Computed values

SnMnZn (space group P4/nmm), on the lattice of MgMnSn
functional: PET-OMat-S (machine-learned potential)
remark: without LO-TO splitting
highest-frequency Γ mode without LO–TO splitting: 176 cm^-1